First-principles data

[hybrid DFT (HSE06)] h-BN (space group P63/mmc), Be on B's site next to a vacancy of N, at the measured lattice, charge -1, spin 1/2, about C2v symmetry, nucleus: B with 2 N at 1.47 to 1.52 Å, with the most spin, mean of 2 alike (remark: in a test radical the isotropic part was over 25% off the all-electron value): A(¹¹B) principal value (smallest in magnitude) = -3.24 MHz, intermediate-magnitude principal value of A(¹¹B) = -4.55 MHz, ¹¹B principal hyperfine component Azz (largest in magnitude) = 47.1 MHz, core-polarization contribution to the ¹¹B isotropic hyperfine coupling constant = -23.7 MHz